Y-substituted polar orthorhombic ZrO₂ with Y on 6.25% of cation sites and 1.56% of the O sites vacant to compensate it, (111) film at -3% biaxial strain, one quasi-random Zr30Y2O63 cell
functional: r2SCAN+rVV10
effective coordination number of Y: 6.4
mean bond length of Y: 2.239 Å
effective coordination number of Zr: 6.6
mean bond length of Zr: 2.122 Å
effective coordination number of O: 3.4
mean bond length of O: 2.126 Å